Computed values

Q: What does RPBE ΔSCF on r²SCAN+rVV10 geometries give for a surface Ni atom (bonded to 4 Si, and to C and Co of the adsorbate; 0.1 Å above the adsorbate-free surface's top heavy atom) beside intact adsorbed CoCp(CO)2 on bare Pnma-NiSi(010) (shortest cell edge along b) (coverage 0.89 per nm²) (remark: its lab check passed, but had no case like this; the thin slab distorts; the surface is metastable, as it has a lower form; partly dissociated, with a bond stretched by over 18%)?
A: The core-level Ni 2p3/2 binding-energy shift (relative to the substrate's own line) is -0.66 eV.